compound & symmetry & case & functional & remark & result \\
\hline
α-quartz silica & - & nearest-neighbor B$_\text{Si}$–P$_\text{Si}$ pair, total spin moment of 1 μB in the +1 charge state and 0 μB in the 0 charge state, with a metastable structure in the 0 charge state & hybrid DFT (HSE06) & - & generalised configuration coordinate offset ΔQ between the +1 and 0 charge states 2.70 amu^½ Å; largest single-atom relaxation between charge states +1 and 0 0.34 Å \\
alpha-alumina & R$\bar{3}$c & Al$_\text{i}$ defect, total magnetization (μB): 1 for q = +2, 0 for q = +1 & DD-r²SCAN & one charge is never the lowest (negative U) & generalised configuration coordinate offset ΔQ between the +2 and +1 charge states 1.88 amu^½ Å; largest single-atom relaxation between charge states +2 and +1 0.22 Å \\
4H-silicon carbide & - & nearest-neighbor Sc$_\text{Si}$–V$_\text{Si}$ pair, Si(k) and Si(k) sites, total magnetization 2 μ_B (q = -1) and 3 μ_B (q = -2), metastable structure at q = -2 & DD-r²SCAN & the same atoms are lower as another defect; the spin is unsure; the pair isn't bound at some charges & generalised configuration coordinate offset ΔQ between the -1 and -2 charge states 3.69 amu^½ Å; largest single-atom relaxation between charge states -1 and -2 0.64 Å \\
β-silicon nitride & - & Tc$_\text{Si}$ defect, total magnetization (μB): 2 for q = +1, 1 for q = 0 & hybrid DFT (HSE06) & - & generalised configuration coordinate offset ΔQ between the +1 and 0 charge states 1.15 amu^½ Å; largest single-atom relaxation between charge states +1 and 0 0.09 Å \\
diamond cubic silicon & Fd$\bar{3}$m & nearest-neighbor Se$_\text{Si}$–Sn$_\text{Si}$ pair, total magnetization (μB): 0 for q = +2, 1 for q = +1 & DD-r²SCAN & - & generalised configuration coordinate offset ΔQ between the +2 and +1 charge states 0.83 amu^½ Å; largest single-atom relaxation between charge states +2 and +1 0.05 Å \\
zinc-blende SiGe & F-43m & P on Ge's site next to a vacancy of Ge, an ordered alloy, net spin 1 μB at charge 0 and 0 μB at charge -1 & hybrid DFT (HSE06) & the same atoms are lower as another defect; it has rearranged away from the named sites & generalised configuration coordinate offset ΔQ between the 0 and -1 charge states 6.77 amu^½ Å; largest single-atom relaxation between charge states 0 and -1 0.68 Å \\
hexagonal gallium nitride & - & nearest-neighbor F$_\text{N}$–Sc$_\text{Ga}$ pair, total magnetization (μB): 1 for q = +1, 0 for q = 0 & HISS & one charge is never the lowest (negative U); it has rearranged away from the named sites & generalised configuration coordinate offset ΔQ between the +1 and 0 charge states 3.25 amu^½ Å; largest single-atom relaxation between charge states +1 and 0 0.46 Å \\
an As vacancy near the interface of Al2O3 on In0.5Ga0.5As(110) & - & 7.1 Å into the In0.5Ga0.5As from interface 1, the upper (110) face of In0.5Ga0.5As against Al2O3, at a site bonded to 2 Ga + 2 In & hybrid DFT (HSE06) & one site in one model; one charge is only metastable; includes a wider rearrangement of the stack; this method missed its lab check; includes rebonding & mass-weighted structural difference between the equilibrium geometries in charge states -1 and -3 19.1 amu^½ Å \\
monoclinic hafnium oxide & P2$_1$/c & nearest-neighbor Ti$_\text{Hf}$–N$_\text{i}$ pair, total magnetization (μB): 1 for q = 0, 0 for q = -1 & DFT (r2SCAN) & one charge is never the lowest (negative U) & generalised configuration coordinate offset ΔQ between the 0 and -1 charge states 3.19 amu^½ Å; largest single-atom relaxation between charge states 0 and -1 0.30 Å \\
cubic diamond (carbon) & - & nearest-neighbor Mg$_\text{C}$–V$_\text{C}$ pair, total magnetization (μB): 1 for q = +1, 0 for q = 0 & DFT (r2SCAN) & the spin is unsure; may be a broken-symmetry spin state & generalised configuration coordinate offset ΔQ between the +1 and 0 charge states 0.29 amu^½ Å; largest single-atom relaxation between charge states +1 and 0 0.03 Å \\
wurtzite aluminum nitride & - & O$_\text{i}$ defect, total spin moment of 1 μB in the -1 charge state and 0 μB in the -2 charge state, with a metastable structure in the -1 charge state & DD-r²SCAN & one charge is never the lowest (negative U) & generalised configuration coordinate offset ΔQ between the -1 and -2 charge states 2.42 amu^½ Å; largest single-atom relaxation between charge states -1 and -2 0.35 Å \\
HfZrO$_4$ (HZO) & Pc & nearest-neighbor V$_\text{O}$–V$_\text{Zr}$ pair, O position, neighbour shell 1 Hf + 2 Zr averaging 2.11 Å, spin moment 0 μB at q = 0, 1 μB at q = -1 & HISS & one charge is never the lowest (negative U) & generalised configuration coordinate offset ΔQ between the 0 and -1 charge states 4.01 amu^½ Å; largest single-atom relaxation between charge states 0 and -1 0.61 Å \\
bixbyite indium oxide & - & Se$_\text{O}$ defect, total magnetization (μB): 1 for q = +5, 0 for q = +4 & hybrid DFT (HSE06) & it has rearranged away from the named sites; one charge is never the lowest (negative U); an unsure charge correction & generalised configuration coordinate offset ΔQ between the +5 and +4 charge states 3.57 amu^½ Å; largest single-atom relaxation between charge states +5 and +4 0.23 Å \\
Si2N2O & Cmc21 & Ti on Si's site, net spin 2 μB at charge -2 and 1 μB at charge -3, in a metastable form at charge -2 & DFT (r2SCAN) & one charge is never the lowest (negative U) & generalised configuration coordinate offset ΔQ between the -2 and -3 charge states 1.60 amu^½ Å; largest single-atom relaxation between charge states -2 and -3 0.23 Å \\
tetragonal strontium titanate & I4/mcm & V$_\text{Ti}$ defect, total spin moment of 0 μB in the -2 charge state and 1 μB in the -3 charge state, with a metastable structure in the -2 charge state & HISS & one charge is never the lowest (negative U); depends on the cell's size; may include a distortion of the host itself & generalised configuration coordinate offset ΔQ between the -2 and -3 charge states 5.54 amu^½ Å; largest single-atom relaxation between charge states -2 and -3 1.04 Å \\
monoclinic gallium oxide & - & nearest-neighbor Sn$_\text{Ga}$–V$_\text{O}$ pair, occupying the Ga(6 O, mean 2.00 Å) and O(4 Ga, mean 2.01 Å) sites, net magnetization 1 μB in charge state +2 and 0 μB in charge state +1, metastable configuration in charge states +2 and +1 & HISS & one charge is never the lowest (negative U); the pair isn't bound at some charges & generalised configuration coordinate offset ΔQ between the +2 and +1 charge states 4.22 amu^½ Å; largest single-atom relaxation between charge states +2 and +1 0.33 Å \\